Computed values

compound, space group, functional, result
La2HfO5, Pnma, Boltzmann equation in r²SCAN, "share of the lattice thermal conductivity that is tunnelling between modes at 300 K by the Boltzmann equation in r2SCAN 28.74 %; ratio of the best direction's lattice thermal conductivity to the worst's at 300 K by the Boltzmann equation in r2SCAN 1.58; lattice thermal conductivity in its worst direction at 300 K by the Boltzmann equation in r2SCAN 1.41 W/(m K); mean width of the phonons, as a share of their frequency, at 300 K by the Boltzmann equation in r2SCAN 6.89 %; mean lattice thermal conductivity in r2SCAN at 300 K 1.79 W/(m K)"
monoclinic Ti2Mo2C3(31-1), "C2/m, no. 12", GGA-PBEsol, surface energy 2.17 J/m2